First-principles data

1. Al$_{4}$CdSSb$_{4}$ in R3m, #160: PBEsol hole mass (harmonic mean over directions) 0.193 m_e
2. AgSe$_{2}$Y in C2/m, #12: WC hole mass (harmonic mean over directions) 0.337 m_e
3. AgBSe2 in I-42d: HSE06 (remark: doubtful) hole mass (harmonic mean over directions) 0.368 m_e
4. Al$_{2}$Ge$_{4}$O$_{11}$ in P$\bar{1}$, #2: PBEsol hole mass (harmonic mean over directions) 3.075 m_e
5. AgNb3O8 in C2/c: r²SCAN+D3(BJ) hole mass (harmonic mean over directions) 2.070 m_e
6. HNaSe in C2, #5: PBEsol (remark: doubtful) hole mass (harmonic mean over directions) 1.393 m_e
7. AlPSiS in P3m1: r²SCAN+D3(BJ) hole mass (harmonic mean over directions) 0.551 m_e
8. Ba3SiSe3SO in Cm, No. 8: LDA (remark: doubtful) hole mass (harmonic mean over directions) 0.651 m_e